Computed values

[HSE06] LaCuIrP2 in I-4m2 (remark: without LO-TO splitting): highest zone-center phonon frequency = 298 cm-1
[HISS+SOC] zinc diphosphide in P63/mmc: lowest optical phonon at the zone centre (negative if imaginary) = 38.28 cm⁻¹